Computed values

crystal	case	functional	remark	quadrupole coupling C_Q of ²H [MHz]	field-gradient asymmetry η
amorphous Ga-Zn oxide (Ga:Zn = 2:1)	H atom (neighbours Zn at 1.72 Å (which has 3 O), Zn at 1.73 Å (3 O); nearest O at 2.65 and 2.85 Å) at interstitial H (charge -1; as H on metal; nearest metals Zn at 1.7 Å, Zn at 1.7 Å, Ga at 2.5 Å, Ga at 3.1 Å and Ga at 3.3 Å)	HSE06 on r2SCAN geometries	such values missed their lab check, which had only other elements; a learned potential made the glass; usually not the lowest form at this charge; includes a lasting rearrangement of the glass	0.053	0.57
amorphous oxide of In and Ga in the atomic ratio 2:1	H atom (neighbours Ga at 1.65 Å (which has 4 O), In at 2.18 Å (5 O); nearest O at 2.38 and 2.54 Å) at an O vacancy holding one H (charge +1; as H on metal; the missing O was bonded to 1 In and 2 Ga; nearest metals In at 1.6 Å, Ga at 1.9 Å, Ga at 3.2 Å, In at 3.2 Å and Ga at 3.3 Å)	r²SCAN	such values missed their lab check, which had only other elements; a learned potential made the glass; includes a lasting rearrangement of the glass	0.053	0.41
amorphous In-Ga-Zn oxide (In:Ga:Zn = 2:1:3)	H atom (neighbours In at 1.74 Å (which has 4 O); nearest O at 2.39 and 2.64 Å) at an O vacancy holding two H (charge 0; as two H on metals; the missing O was bonded to 4 In; nearest metals In at 2.2 Å, In at 2.3 Å, In at 2.4 Å, In at 2.8 Å and Zn at 3.0 Å)	HSE06 on r2SCAN geometries	such values missed their lab check, which had only other elements; a learned potential made the glass	0.057	0.02
amorphous In-Ga-Zn oxide (In:Ga:Zn = 1:2:1)	H atom (neighbours Ga at 1.65 Å (which has 3 O), Ga at 1.80 Å (4 O); nearest O at 2.61 and 2.64 Å) at an O vacancy holding one H (charge -1; as H on metal; the missing O was bonded to 1 In and 2 Ga; nearest metals Ga at 1.9 Å, Ga at 1.9 Å, Zn at 3.0 Å, Ga at 3.1 Å and Ga at 3.2 Å)	HSE06 on r2SCAN geometries	such values missed their lab check, which had only other elements; a learned potential made the glass; it may ionize in a larger cell; metals trap two of the electrons, and in HSE06 such forms are almost never as stable as charge +1; includes a lasting rearrangement of the glass	0.078	0.30
amorphous phase of In-Ga-Zn-O with 3:1:1 cation stoichiometry	H atom (neighbours In at 1.94 Å (which has 5 O), In at 1.99 Å (5 O); nearest O at 2.71 and 2.74 Å) at an O vacancy holding two H (charge 0; as two H on metals; the missing O was bonded to 4 In; nearest metals In at 2.1 Å, In at 2.2 Å, In at 2.4 Å, In at 2.6 Å and In at 3.8 Å)	r²SCAN	such values missed their lab check, which had only other elements; a learned potential made the glass; the structure isn't a minimum in HSE06	0.050	0.19
amorphous oxide of In and Zn in the atomic ratio 1:5	H atom (of a hydroxyl; nearest O at 0.986 and 1.80 Å; its O has Zn at 2.02 Å (which has 4 O), In at 2.21 Å (6 O), In at 2.42 Å (5 O)) at interstitial H (charge -1; as a hydroxyl; nearest metals Zn at 2.5 Å, Zn at 2.5 Å, Zn at 2.6 Å, Zn at 2.7 Å and In at 2.9 Å)	HSE06 on r2SCAN geometries	such values missed their lab check, which had only other elements; a learned potential made the glass; it may ionize in a larger cell; metals trap two of the electrons, and in HSE06 such forms are almost never as stable as charge +1; includes a lasting rearrangement of the glass	0.234	0.03
amorphous In-Ga-Zn oxide (In:Ga:Zn = 1:4:1)	H atom (of a hydroxyl; nearest O at 1.005 and 1.58 Å; its O has Zn at 1.90 Å (which has 4 O), Zn at 1.95 Å (4 O), Ga at 2.26 Å (5 O)) at interstitial H (charge +1; as a hydroxyl; nearest metals Ga at 2.3 Å, Zn at 2.4 Å, Zn at 2.4 Å, Ga at 2.7 Å and Ga at 3.0 Å)	HSE06 on r2SCAN geometries	such values missed their lab check, which had only other elements; a learned potential made the glass	0.178	0.05